DFT results

Task: estimate the rev-vdW-DF2 result for the reaction MoHCp2* → MoH(Cp)* + (Cp)* on Si-terminated hexagonal MoSi2(10-11) (remark: this method puts whole depositions too far uphill; the surface itself rearranges).
Answer: energy change of the surface reaction, each species adsorbed on its own -0.69 eV

Q: What does r2SCAN+rVV10 give for the short-circuited W(110)/Pca2_1-Hf0.5Zr0.5O2(001)/W(110) heterostructure (8 cation planes thick, ordered alloy, bcc W strained to fit the film, abrupt single-domain model, polarization counted from cubic fluorite, with 1 O removed for each outermost cation at its top interface, polarized toward the top interface, planes counted from the interface that the polarization points away from) (remark: not checked against measurements)?
A: The layer-averaged cation Bader charge (cation layer 1) is 2.42 e, the layer-averaged cation Bader charge (cation layer 2) is 2.67 e, the layer-averaged cation Bader charge (cation layer 3) is 2.67 e, the layer-averaged cation Bader charge (cation layer 4) is 2.67 e, the layer-averaged cation Bader charge (cation layer 5) is 2.67 e and the layer-averaged cation Bader charge (cation layer 6) is 2.67 e.